First-principles data

| Formula | Symmetry | Theory | Conduction-band effective mass [mₑ] |
|---|---|---|---|
| CsZnBAs2O8 | P-1 | LDA | 0.51 |